r2SCAN with spin–orbit coupling gives electrons in MgCdTe2 in R3m a Seebeck coefficient at room temperature and a carrier concentration of 1e+18 cm⁻³ of -248 uV/K, a Seebeck coefficient at room temperature and a carrier concentration of 1e+19 cm⁻³ of -91 uV/K and a Seebeck coefficient at room temperature and a carrier concentration of 1e+20 cm⁻³ of -25 uV/K.

DFT-r2SCAN gives monoclinic CdZn2O3 in Cc a mean atomic volume of 13.1 Å^3/atom.

r2SCAN+rVV10 gives La2Se3 in P21/m (at 600 K) an a-axis phonon thermal conductivity κph of 1.1 W/(m·K), a lattice thermal conductivity along the b axis of 1.5 W/(m·K) and a κ_lat (c axis) of 0.98 W/(m·K).

DFT-r2SCAN predicts that Hf6Pd7Al16 in Fm-3m has a 1D u_rms(Hf) at 298 K of 0.070 Å, a 1D u_rms(Pd) at 298 K of 0.072 Å and a 1D u_rms(Al) at 298 K of 0.074 Å.

HSE06 with spin–orbit coupling predicts that electrons as charge carriers in ZnSe has a Seebeck coefficient at 600 K and a carrier concentration of 1e+18 cm⁻³ of -329 uV/K, a Seebeck coefficient at 600 K and a carrier concentration of 1e+19 cm⁻³ of -150 uV/K and a Seebeck coefficient at 600 K and a carrier concentration of 1e+20 cm⁻³ of -44 uV/K.

DFT-r2SCAN predicts that Bi2O3 in P-421c (remark: signs depend on the cell's orientation) has a piezoelectric tensor component e14 of -0.47 C m⁻² and a piezoelectric tensor component e36 of -0.24 C m⁻².

r2SCAN+rVV10 predicts that monoclinic C4H10N2O10Zn in C2/c has a 1D u_rms(N) at 0 K of 0.062 Å, a 1D u_rms(H) at 0 K of 0.130 Å, a 1D u_rms(Zn) at 0 K of 0.049 Å, a 1D u_rms(C) at 0 K of 0.063 Å and a 1D u_rms(O) at 0 K of 0.075 Å.

r2SCAN with spin–orbit coupling gives monoclinic BiAuOS in C2/m (remark: The undoped crystal's own electrons and holes change the coefficient by 10 μV/K or more up to 10²⁰ per cm³ at 300 K, up to 10²⁰ at 600 K and up to 10²⁰ at 900 K, and the second set's often at heavier doping and lower temperature too. Those values hang on the overlap, and on giving electrons and holes the same relaxation time. r2SCAN can close a real gap. HSE06 gives these bands a gap of 0.03 eV) a Seebeck coefficient along the maximum-conductivity direction at zero doping and T = 300 K of 99 uV/K, a Seebeck coefficient along the maximum-conductivity direction at zero doping and T = 600 K of 125 uV/K, a Seebeck coefficient along the maximum-conductivity direction at zero doping and T = 900 K of 130 uV/K, an undoped Seebeck coefficient along the second-best conducting direction at room temperature of -37 uV/K, an undoped Seebeck coefficient along the second-best conducting direction at 600 K of -61 uV/K and an undoped Seebeck coefficient along the second-best conducting direction at 900 K of -76 uV/K.

DFT-r2SCAN gives monoclinic Sm2Ta2O7Cl2 in C2/m (at 600 K) a median mean free path of heat carriers of 9.5 nm, a median group velocity of heat-carrying phonons of 2.6 km s⁻¹ and a median heat-carrier lifetime of 3.8 ps.

DFT-HSE06 predicts that monoclinic Bi2CoPdO6 in P21/c has an electronic dielectric constant of 8.02, a refr. index of 2.83, a birefringence of 0.125, a reflectance in the transparent region below the gap of 0.229 and an optical polarizability of 20.6 Å³ per formula unit.

DFT-r2SCAN predicts that AgZnPS4 in Pna21 has a dν/dP of the highest-wavenumber mode of 6.2 cm-1/GPa, a −d ln ω_max/d ln V of 0.45, a minimum mode Grüneisen parameter for frequencies at or above 50 cm-1 of -0.1 and a bulk modulus of elasticity of 41 GPa.

r2SCAN+rVV10 predicts that orthorhombic K3ScP2 in Ibam has an average on-site IFC (K) of 29 N/m, an average on-site IFC (Sc) of 154 N/m and an average on-site IFC (P) of 90 N/m.